Computed values

## CaCuTiO₄ [No. 107], lattice fixed to that of SrCuTiO₄
PBE+U results
mean density of states in a window of roughly ±0.2 eV centred on EF: 0.115 states/eV per atom

## Ga₄N [No. 215], lattice fixed to that of Fe₄N
PBE results
mean density of states in a window of roughly ±0.2 eV centred on EF: 0.430 states/eV per atom

## La2Ni2I [P-6m2]
LAK results
mean density of states in a window of roughly ±0.2 eV centred on EF: 0.895 states/eV per atom

## fluorite-type PtSn2 [Fm-3m]
r²SCAN results
mean density of states in a window of roughly ±0.2 eV centred on EF: 0.302 states/eV per atom
mean Fermi velocity ⟨vF⟩: 9.627 10⁵ m/s

## VMo₃N₄ [No. 164], (0001) plane strained biaxially by +1%
PBEsol results
mean density of states in a window of roughly ±0.2 eV centred on EF: 0.427 states/eV per atom
strain energy: 3.954 meV per atom
average of the two in-plane principal stresses (tension taken as positive): 6.853 GPa

## Ti₅Al₂C₃ MAX phase
PBE results
mean density of states in a window of roughly ±0.2 eV centred on EF: 0.308 states/eV per atom

## tetragonal SRO [No. 140]
LDA results
mean density of states in a window of roughly ±0.2 eV centred on EF: 0.806 states/eV per atom
spin polarization near the Fermi level: -11.42 %
maximum atom-resolved spin moment: 0.593 μB
experimental value: SrRuO3 (perovskite, Pnma): ordered moment 1.4 μB (for Ru, neutron diffraction)

## WMo₃ [No. 10], -1.2% axial strain in the [001] direction
PBEsol results
mean density of states in a window of roughly ±0.2 eV centred on EF: 0.566 states/eV per atom
mean Fermi velocity ⟨vF⟩: 7.212 10⁵ m/s
stress along the uniaxial loading direction (positive for tension): -4.594 GPa

## Ge₇C [No. 156]
GFN1-xTB (tight binding) results
mean density of states in a window of roughly ±0.2 eV centred on EF: 0.124 states/eV per atom
second-order elastic constant C11: 86.15 GPa
second-order elastic constant C12: 118.5 GPa
second-order elastic constant C13: 56.37 GPa
second-order elastic constant C33: 158.0 GPa
second-order elastic constant C44: 22.92 GPa

## titanium monosilicide [No. 65], (100) plane strained biaxially by -2.4%
r²SCAN results
mean density of states in a window of roughly ±0.2 eV centred on EF: 0.502 states/eV per atom

## LiMgH₂ [No. 123]
PBEsol results
mean density of states in a window of roughly ±0.2 eV centred on EF: 0.215 states/eV per atom
mean Fermi velocity ⟨vF⟩: 6.467 10⁵ m/s

## hafnium mononitride [No. 225], lattice fixed to that of NbN
LDA results
mean density of states in a window of roughly ±0.2 eV centred on EF: 0.282 states/eV per atom
mean Fermi velocity ⟨vF⟩: 11.55 10⁵ m/s

## Ta [Im-3m]
WC results
mean density of states in a window of roughly ±0.2 eV centred on EF: 1.363 states/eV per atom
mean Fermi velocity ⟨vF⟩: 5.866 10⁵ m/s

## Co₂YSi₂ [No. 139]
PBE results
mean density of states in a window of roughly ±0.2 eV centred on EF: 0.584 states/eV per atom
Drude ħω_p (rms average over x, y and z): 3.853 eV
bare in-plane plasma frequency ωp,ab: 3.359 eV
Drude plasma frequency for light polarized along c: 4.687 eV
orientation-averaged ρλ product: 14.02 10⁻¹⁶ Ω m²
basal-plane resistivity scaling figure of merit (ρ0λ): 16.27 10⁻¹⁶ Ω m²

## SrHg₂Si₂ [No. 44], (001) plane strained biaxially by +2.4%
PBE results
mean density of states in a window of roughly ±0.2 eV centred on EF: 0.342 states/eV per atom
strain energy: 6.840 meV per atom
average of the two in-plane principal stresses (tension taken as positive): 1.799 GPa

## TaNb₂W₄Al [No. 123]
r²SCAN results
mean density of states in a window of roughly ±0.2 eV centred on EF: 0.775 states/eV per atom

## ZrWC [P3m1], -1.5% biaxial strain in the (11-20) plane
PBE results
mean density of states in a window of roughly ±0.2 eV centred on EF: 0.547 states/eV per atom
mean Fermi velocity ⟨vF⟩: 2.207 10⁵ m/s
strain energy: 9.282 meV per atom
average of the two in-plane principal stresses (tension taken as positive): -6.641 GPa

## Ti2AgCu3Al2 [Pm], -4.5% biaxial strain in the (010) plane
LDA results
mean density of states in a window of roughly ±0.2 eV centred on EF: 0.779 states/eV per atom
maximum atom-resolved spin moment: 0.000 μB

## RuAl₄ [No. 12], P = 10 GPa
PBE results
mean density of states in a window of roughly ±0.2 eV centred on EF: 0.298 states/eV per atom

## In₃Al₂NSb₄ [No. 160]
PBEsol results
mean density of states in a window of roughly ±0.2 eV centred on EF: 0.180 states/eV per atom

## Au₂SiP₂ [No. 63], P = 3 GPa
PBE results
mean density of states in a window of roughly ±0.2 eV centred on EF: 0.332 states/eV per atom

## CuSiSb₂ [No. 123]
rSCAN results
mean density of states in a window of roughly ±0.2 eV centred on EF: 0.469 states/eV per atom

## BiSbO4 [P-4m2], at 15 GPa
LDA results
mean density of states in a window of roughly ±0.2 eV centred on EF: 0.146 states/eV per atom

## TiHfCN [R3m], +2.4% uniaxial strain along [0001]
PBE results
mean density of states in a window of roughly ±0.2 eV centred on EF: 0.316 states/eV per atom
mean Fermi velocity ⟨vF⟩: 6.309 10⁵ m/s
strain energy: 8.135 meV per atom
stress along the uniaxial loading direction (positive for tension): 10.08 GPa